Simulation summary

crystal	symmetry	system	method	remark	result	experimental value
rhombohedral Bi<sub>25</sub>RuO<sub>40</sub>	#146	-	r2SCAN meta-GGA	-	formation energy -1.23 eV/atom	-
orthorhombic vanadium pentoxide	#26	-	r2SCAN meta-GGA	-	formation energy -2.45 eV/atom	V2O5 (Pmmn): formation enthalpy -373 kcal/mol (298 K)
Be6BCl3F12	R3m	(01-12) surface	r2SCAN meta-GGA	-	surface energy 0.47 J/m2	-
monoclinic TlMg<sub>7</sub>RhSn<sub>15</sub>O<sub>40</sub>	#6	(010) surface	r2SCAN meta-GGA	may be polar	surface energy 0.99 J/m2	-
Hf4V2O	Fd-3m	-	r2SCAN meta-GGA	-	formation energy -0.78 eV/atom	-
cubic scandium oxide	-	-	r2SCAN+rVV10, averaged at 300 K	-	mean hole mass 3.54 mₑ	-
orthorhombic copper(II) chromate	#63	-	r2SCAN meta-GGA	-	formation energy -1.44 eV/atom	-
orthorhombic sodium germanate	#36	-	HSE06 hybrid DFT	-	computed least direct gap 5.16 eV	-
rhombohedral HgZn<sub>4</sub>Te<sub>5</sub>	#160	-	HSE06 hybrid DFT	-	computed band gap 1.35 eV	-
monoclinic CaGd<sub>4</sub>Bi<sub>4</sub>O<sub>13</sub>	#12	-	HSE06 hybrid DFT	-	computed band gap 1.82 eV	-
triclinic MnSn<sub>3</sub>	#2	-	r2SCAN meta-GGA	-	volume 24.2 Å³/atom	-
orthorhombic GaCl<sub>2</sub>F	#71	-	r2SCAN+rVV10	-	magnetic moment 0.00 μB/atom	-